{"formula": "As2S3", "sg": "P21/c", "xc": "HSE06 hybrid DFT", "calculated minimum direct energy gap [eV]": 2.603, "lab value": "As2S3 (phase not stated): smallest direct gap 2.9 eV (single crystal, optical absorption and reflectivity)"}
{"formula": "Sn3GeSe8", "sg": "P-3m1", "xc": "HSEsol", "calculated minimum direct energy gap [eV]": 0.918}